{"formula": "ordered Hf0.5Ti0.5O2", "sg": "I-4m2", "case": "+2% strain along [001], no Poisson relaxation", "xc": "PBE", "energy relative to the unstrained cell [meV/atom]": 3.428, "uniaxial stress, positive in tension [GPa]": 4.122}
{"formula": "Cu2GaInSe4", "sg": "I-4", "case": "(001)-plane biaxial strain: -1.2%", "xc": "PBEsol", "energy relative to the unstrained cell [meV/atom]": 1.499, "mean in-plane stress, positive in tension [GPa]": -0.895}
{"formula": "Cr3Si-type Nb3Al", "case": "(110)-plane biaxial strain: +1%", "xc": "PBEsol", "remark": "doubtful", "energy relative to the unstrained cell [meV/atom]": -1.542}
{"formula": "Zn5SeTe4", "sg": "Imm2", "case": "+2.25% biaxial strain in the (001) plane", "xc": "Stillinger-Weber (force field)", "energy relative to the unstrained cell [meV/atom]": 6.968, "mean in-plane stress, positive in tension [GPa]": 1.783}
{"formula": "HfZrGe4Si2O16", "sg": "C2/m", "case": "-2.25% biaxial strain in the (001) plane", "xc": "PBE", "remark": "doubtful: it includes the strain energy of another functional's geometry", "energy relative to the unstrained cell [meV/atom]": 22.43}
{"formula": "TaNbO5", "sg": "Cm", "case": "strained +2.25% in shear between [100] and [010]", "xc": "PBE", "energy relative to the unstrained cell [meV/atom]": 0.530, "shear stress [GPa]": 0.523}
{"formula": "ordered Ge0.125Si0.875", "sg": "R3", "case": "(0001)-plane biaxial strain: -1.5%", "xc": "PET-OMat-S (machine-learned potential)", "energy relative to the unstrained cell [meV/atom]": 4.342, "mean in-plane stress, positive in tension [GPa]": -2.580}
{"formula": "Sb2STe2", "case": "2D slab, under an in-plane biaxial strain of -1.2%", "xc": "PET-OMAD-S (machine-learned potential)", "energy relative to the unstrained cell [meV/atom]": 1.311, "mean in-plane stress, positive in tension [N/m]": -0.620}
{"formula": "Ga2AlAsSb2", "sg": "P3m1", "case": "(0001)-plane biaxial strain: +1.5%", "xc": "SevenNet-l3i5 (machine-learned potential)", "energy relative to the unstrained cell [meV/atom]": 2.944, "mean in-plane stress, positive in tension [GPa]": 1.103}
{"formula": "ordered In1.5Al0.5O3", "sg": "R3", "case": "ε_biax = +1.6% in the (0001) plane, all other strains zero", "xc": "PBEsol", "energy relative to the unstrained cell [meV/atom]": 7.884, "mean in-plane stress, positive in tension [GPa]": 7.039}
{"formula": "berlinite (AlPO4)", "case": "ε_biax = -2.4% in the (11-20) plane, all other strains zero", "xc": "PBE", "energy relative to the unstrained cell [meV/atom]": 4.477, "mean in-plane stress, positive in tension [GPa]": -2.145}
{"formula": "LaYScAlO6", "sg": "R3", "case": "+1.6% biaxial strain in the (10-10) plane", "xc": "PET-MAD-S 1.6 (machine-learned potential)", "energy relative to the unstrained cell [meV/atom]": 5.418, "mean in-plane stress, positive in tension [GPa]": 4.476}
{"formula": "MgCu2", "sg": "Fd-3m", "case": "-2.25% biaxial strain in the (111) plane", "xc": "PET-OMAD-S (machine-learned potential)", "energy relative to the unstrained cell [meV/atom]": 8.578, "mean in-plane stress, positive in tension [GPa]": -4.651}
{"formula": "ordered GaP0.75Sb0.25", "sg": "Amm2", "case": "[100] axis strained uniaxially by +0.5%", "xc": "RPBE", "energy relative to the unstrained cell [meV/atom]": 0.197, "uniaxial stress, positive in tension [GPa]": 0.504}
{"formula": "PbGe2SiO8", "sg": "C2", "case": "[100] axis strained uniaxially by +0.5%", "xc": "SevenNet-l3i5 (machine-learned potential)", "energy relative to the unstrained cell [meV/atom]": 0.024, "uniaxial stress, positive in tension [GPa]": 0.093}
{"formula": "Sn2GeSi", "sg": "Pm", "case": "-2% uniaxial strain along [001]", "xc": "PBEsol", "energy relative to the unstrained cell [meV/atom]": 3.760, "uniaxial stress, positive in tension [GPa]": -2.156}
{"formula": "WO3", "sg": "Pm-3m", "case": "[001] axis strained uniaxially by -1.6%", "xc": "PBEsol", "energy relative to the unstrained cell [meV/atom]": 7.819, "uniaxial stress, positive in tension [GPa]": -11.21}
{"formula": "beta-Ge3N4", "case": "(0001)-plane biaxial strain: -3.6%", "xc": "r²SCAN", "energy relative to the unstrained cell [meV/atom]": 44.87, "mean in-plane stress, positive in tension [GPa]": -16.57}
{"formula": "Sn2GeSiO8", "sg": "Cmm2", "case": "(010)-plane biaxial strain: +1.5%", "xc": "PBEsol", "energy relative to the unstrained cell [meV/atom]": 7.878, "mean in-plane stress, positive in tension [GPa]": 8.261}
{"formula": "WGeSi", "sg": "C2/m", "case": "(010)-plane biaxial strain: -1.2%", "xc": "PET-OMAD-S (machine-learned potential)", "energy relative to the unstrained cell [meV/atom]": 5.730, "mean in-plane stress, positive in tension [GPa]": -5.536}
{"formula": "luzonite-type In0.75Ga0.25As", "sg": "P-43m", "case": "(001)-plane biaxial strain: +1.5%", "xc": "PBE", "energy relative to the unstrained cell [meV/atom]": 2.757, "mean in-plane stress, positive in tension [GPa]": 1.044}
{"formula": "NbVN2", "sg": "P3m1", "case": "+2% strain along [1-100], no Poisson relaxation", "xc": "PET-MAD-S 1.6 (machine-learned potential)", "energy relative to the unstrained cell [meV/atom]": 3.896, "uniaxial stress, positive in tension [GPa]": 5.260}
{"formula": "Mg2HgZnO4", "sg": "P4/mmm", "case": "ε_biax = +1.5% in the (100) plane, all other strains zero", "xc": "MACE-MPA-0 (machine-learned potential)", "energy relative to the unstrained cell [meV/atom]": 4.412, "mean in-plane stress, positive in tension [GPa]": 3.926}
{"formula": "Ca3FeN3", "sg": "P6_3/m", "case": "(0001)-plane biaxial strain: +1%", "xc": "SevenNet-0 (machine-learned potential)", "energy relative to the unstrained cell [meV/atom]": 1.184, "mean in-plane stress, positive in tension [GPa]": 1.083}